Simulation summary

compound & case & functional & remark & out-of-plane polarisation at the film centre normalised to the bulk value [%] \\
\hline
short-circuited Mo(110)/wurtzite Al0.67Sc0.33N(0001)/Mo(110) capacitor & 8 cation planes thick, ordered alloy with zigzag chains of the rarer cation, bcc Mo strained to fit the film, abrupt single-domain model, with Hf in place of all the outermost cations at its top interface, polarized away from the top interface & r²SCAN+rVV10 & not checked against measurements & 103 \\